Calculated properties

r2SCAN predicts that Li2YCu2Si2 in R-3m has a resistivity at 300 K of 13.4 μΩ cm.